Calculated properties

Compound & System & Theory & Remark & Stable charge state with the Fermi level at the VBM of monolayer MoS₂ [e] & Equilibrium charge state (E_F at the 1L-MoS₂ CBM) [e] \\
\hline
F at an N vacancy near the interface of hexagonal BN with monolayer MoS₂ & 1.8 Å into the h-BN from interface 1 & TASK & one site in one model; shallow levels aren't counted; includes a wider rearrangement of the stack; its depth differs with its charge & 2 & 0.00 \\
V_S–F complex near the a-HfO₂/1L-MoS₂ interface & 1.5 Å from interface 1 in monolayer MoS₂ & HSE06+D3(BJ) & one site in one model; shallow levels aren't counted & 1 & -1 \\
Mo on Si's site near the interface of amorphous SiO2 on monolayer MoS2 & 3.1 Å into the amorphous SiO2 from interface 2, at a site bonded to 4 O & HSE06+D3(BJ) & one site in one model; shallow levels aren't counted; includes a wider rearrangement of the stack & 1 & 0.00 \\